crystal & theory & remark & Zr-C distance in the transition state (breaking bond) [Å] & magnitude of the transition state's imaginary frequency (rigid slab) [cm-1] & net Bader charge on the adsorbate in the transition state [e] & zero-point correction to the forward barrier [eV] \\
\hline
reaction Zr(CH3)Cp2* → Zr(CH3)(Cp)* + (Cp)* on Si-terminated ZrSi2(021) (axes c < a < b) & rev-vdW-DF2 & DFT didn't follow the whole path; further bonds break past the saddle & 3.46 & 48 & -0.40 & -0.09 \\